Calculated properties

At the PBE+D3 level, a neutral vacancy on the magnesium sublattice in Cd₂MgSeTe₂ [P3m1] (supercell of 24 atoms) (remark: doubtful) shows a total magnetic moment per cell of 0.326 μB and a maximum site-projected spin moment of 0.050 μB.
According to PBEsol, the neutral indium self-interstitial in indium gallium aluminum nitride (InGa₂Al₃N₆) [P3m1] (supercell of 36 atoms) (remark: doubtful: the moment doesn't fit the electron count, so bands are partly filled on this k-mesh) has a total magnetic moment per cell of 0.505 μB and a maximum site-projected spin moment of 0.088 μB.
At the LDA level, Sn substituting for Ga (4-fold site) in β-Ga2O3 [C2/m] (12.5% Sn) (remark: doubtful) shows a total magnetic moment per cell of 0.252 μB and a maximum site-projected spin moment of 0.155 μB.
According to PBE, an yttrium substitutional on hafnium in FHfN [F-43m] (on 1 of 16 sublattice sites) has a total magnetic moment per cell of 1 μB and a maximum site-projected spin moment of 0.100 μB.
At the r2SCAN level, a neutral vacancy on the silicon sublattice in willemite-II N₄Si₃ (supercell of 28 atoms) shows a total magnetic moment per cell of 4 μB and a maximum site-projected spin moment of 0.519 μB.
According to HSE06, a neutral vacancy on the aluminum sublattice (site 3 of 6) in Al₈As₇Bi [Pmm2] (supercell of 32 atoms) (remark: doubtful) has a total magnetic moment per cell of 0.001 μB and a maximum site-projected spin moment of 0.010 μB.
According to r2SCAN, a lead substitutional on scandium (site 2 of 2) in scandium sulfide (Sc₂S₃) [Fddd] (on 1 of 16 sublattice sites) (remark: doubtful) has a total magnetic moment per cell of 0.326 μB and a maximum site-projected spin moment of 0.051 μB.
According to r2SCAN, N substituting for O in anatase-type ZrO2 [I41/amd] (1 in 20) has a total magnetic moment per cell of 1 μB and a maximum site-projected spin moment of 0.645 μB.